Computed values

Within r2SCAN+rVV10, Ga$_{8}$BiSb$_{7}$ (gallium bismuth antimonide) (F$\bar{4}$3m) is found to have a net magnetic moment μ of 0.00 μ_B/atom. Within r2SCAN meta-GGA, intermetallic LaPtAl$_{4}$ (Cmcm) is found to have a volumetric mass density of 6.25 g/cm^3, an energy relative to competing phases of 33 meV atom⁻¹, an E$_{coh}$ per atom of 4.79 eV atom⁻¹ and a total DOS at the Fermi energy of 0.33 per eV per atom. A (111)-oriented surface of PrAuSb$_{2}$ (praseodymium gold antimonide) (P4/nmm) was studied in r2SCAN+rVV10, where its WF equals 4.28 eV. HgIn2O4 (Fd-3m) was studied in the study of doping limits (r2SCAN, against HSE06's band edges), where its E$_{C}$ − E$_{F}$ at the n-type doping limit equals -1.50 eV and its VBM-referenced Fermi energy at the hole-doping limit equals 1.93 eV. Na$_{2}$ZnS$_{2}$ (sodium zinc sulfide) (Ibam) was studied in r2SCAN meta-GGA, where its depth of the hole polaron level equals 1.02 eV and its self-trapping energy E$_{ST}$ of a hole equals 0.22 eV. Ni2GaO2(BO3) (Pbam) was studied in r2SCAN+U, where its net magnetic moment μ equals 0.00 μ_B/atom. intermetallic Pt$_{6}$CdZn$_{3}$ (P2$_{1}$/m) was studied in r2SCAN meta-GGA, where its G-modulus equals 59 GPa and its modulus of elasticity in tension equals 162 GPa. A (131)-oriented surface of La$_{4}$CoO$_{8}$ (lanthanum cobalt oxide) (Cmmm) was studied in r2SCAN meta-GGA, where its surface energy equals 0.83 J m⁻².